At the r2SCAN level, tetragonal CaY2Pt3 (P4/mmm, no. 123) shows a C_abs/V of a small sphere in water (400–700 nm) of 30 μm²/μm³ and a C_abs/V of a small sphere in water (700–1350 nm) of 7.1 μm²/μm³.
At the r2SCAN level, tetragonal HfRuPdGa (I-4m2, no. 119) shows a C_abs/V of a small sphere in water (400–700 nm) of 13 μm²/μm³ and a C_abs/V of a small sphere in water (700–1350 nm) of 4.4 μm²/μm³.
At the r2SCAN level, Sc3IrGa2 (P4/mmm) shows a C_abs/V of a small sphere in water (400–700 nm) of 15 μm²/μm³ and a C_abs/V of a small sphere in water (700–1350 nm) of 3.8 μm²/μm³.
According to r2SCAN, orthorhombic MgPdPtCu (Pmmm, no. 47) has a C_abs/V of a small sphere in water (400–700 nm) of 17 μm²/μm³ and a C_abs/V of a small sphere in water (700–1350 nm) of 6.4 μm²/μm³.